1. orthorhombic CuGeO₃ [Pmma, No. 51], bismuth replacing germanium (Bi_Ge), 25% Bi: PBEsol+DMFT (remark: not the ground state) largest paramagnetic-state d-shell local moment at long times 0.867 μ_B, maximum equal-time d-shell moment 0.952 μ_B
2. rhombohedral Fe₅Pt [R-3m, No. 166], (11-20) surface plane, 7.7 Å film: r2SCAN (remark: not the ground state) vacuum work function 4.04 eV
3. InSnTe, nanosheet: r2SCAN a-axis lattice constant 4.475 Å, thickness d from the bottommost to the topmost atom 9.225 Å
4. monoclinic Ag₃Au₂Mg₂Pd₅ [Cm, No. 8]: SevenNet-l3i5 (machine-learned potential) transverse acoustic velocity vT in polycrystalline form 1.803 km s⁻¹, Debye temperature from elastic wave velocities 236.5 K
5. orthorhombic O₅Ta₂ [Cmmm, No. 65]: r²SCANh calculated largest eigenvalue gap in the neighborhood of the Fermi level 3.502 eV, calculated HOMO-LUMO energy gap ΔEHL 3.502 eV; vs expt.: O5Ta2 (phase not stated): band gap 4.0 eV
6. tetragonal Ge₂NSc₂Ti₂ [I4/mmm, No. 139]: PET-MAD-S 1.6 (machine-learned potential) single-crystal elastic constant C44 49.76 GPa, Poisson's ratio (Hill) 0.286, aggregate compressional wave velocity VP 6.137 km s⁻¹, transverse acoustic velocity vT in polycrystalline form 3.359 km s⁻¹, Debye temperature from elastic wave velocities 438.3 K
7. Ba4GaTaO8 [Cmmm], Rb substituting for Ba (site 1 of 2), 25% Rb: BEEF-vdW total spin moment per cell 1 μ_B, largest local spin magnetic moment μ_spin 0.275 μ_B
8. Hf4C2SiGe [P-6m2], (11-20) surface, 6.5 Å film: HSE03 (remark: doubtful: the cell's symmetry or starting geometry may have kept it from a lower structure) electronic density of states near the Fermi level (within about 0.2 eV) 0.518 states/eV per atom